DFT results

With HSE06, we obtain for the O vacancy paired with a Sr atom occupying a Zr lattice site (V_O–Sr_Zr) in monoclinic ZrO2 (charge -1, spin 1/2, on the O site with 3 Zr at a mean 2.09 Å, about C1 symmetry, nucleus: Zr with 6 O at 2.00 to 2.28 Å, 3.59 Å from the atom with the most spin) (remark: hardly checked against measurements for such a metal; much of the isotropic part may be the PAW potential's error; the isotropic part is numerically unsure by about 3 MHz; the orbital term is left out, and may be large; the isotropic part lacks core polarization) a ⁹¹Zr Fermi contact term A_iso of -63.8 MHz.